According to r2SCAN+rVV10, the band of the Hf-C stretch of CH3 bonded to Hf (mixed with the torsion of OH bonded to Si; one mode per cell) at the reacting site after the step O-H* + Hf(MeCp)2Me(OMe) → O-Hf(MeCp)2Me* + MeOH on α-cristobalite SiO2(101) with 4.9 single silanols per nm² (1.6 nm² cell) (remark: such values missed their lab check in r2SCAN+rVV10; the product may have lower forms) has a wave number (harmonic) of 469 1/cm.

According to rev-vdW-DF2, the band of the Hf-F stretch of F bonded to Hf and Mo (one mode per cell) at the reacting site after the step O-MoF5* + H2O → O-MoF4(OH)* + HF (earlier: MoF6 binds at O-H and loses F as HF) on hydroxylated monoclinic HfO2(-111), with 2.3 terminal OH and 2.3 bridging OH per nm² (1.3 nm² cell) (remark: such values missed their lab check in r2SCAN+rVV10; other bonds also changed, which the equation doesn't show; the product may have lower forms; less sure, as it couples to atoms that were held) has a wave number (harmonic) of 429 1/cm.